Simulation summary

crystal, method, remark, result
Ta(NH)* + CH₃O* formation from Ta(CH₃O)(NH)* on the (10-11) plane of ε-TaN with a terminating N layer, rev-vdW-DF2, -, Ta-O distance in the transition state (breaking bond) 2.84 Å; magnitude of the transition state's imaginary frequency (rigid slab) 121 cm-1; net Bader charge on the adsorbate in the transition state -0.78 e; zero-point correction to the forward barrier -0.04 eV
the reaction Ta(CH3O)5* → Ta(CH3O)4* + CH3O* on Si-terminated TaSi2(10-12), rev-vdW-DF2, -, Ta-O distance in the transition state (breaking bond) 2.72 Å; magnitude of the transition state's imaginary frequency (rigid slab) 52 cm-1; net Bader charge on the adsorbate in the transition state -1.56 e; zero-point correction to the forward barrier 0.00 eV
surface step Ta(CH₃O)₂* + H* ⟶ Ta(CH₃O)* + CH₃OH* on Al₃Ta(110) terminated by Al, rev-vdW-DF2, "the saddle is only one stage's, and another may be higher; DFT didn't follow the whole path", Ta-O distance in the transition state (breaking bond) 3.18 Å; O-H distance in the transition state (forming bond) 0.99 Å; magnitude of the transition state's imaginary frequency (rigid slab) 74 cm-1; net Bader charge on the adsorbate in the transition state -0.29 e; zero-point correction to the forward barrier 0.12 eV